{"formula": "PtAgCuAl₃", "sg": "Pmm2, no. 25", "case": "neutral Pt-on-Ag antisite defect, calculated in a cell of 24 atoms", "xc": "r2SCAN", "DOS within ~0.4 eV of E_F [states/eV per atom]": 0.378}